DFT results

Calculations on tetragonal CoSc2Sn in P4/mmm with DFT (PBEsol) yield a lowest zone-center optical phonon frequency (negative if imaginary) of 94.46 cm⁻¹.
With SevenNet-0 (machine-learned potential), we obtain for tetragonal Cs2FNbO3 in I4mm a lowest zone-center optical phonon frequency (negative if imaginary) of -174.8 cm⁻¹.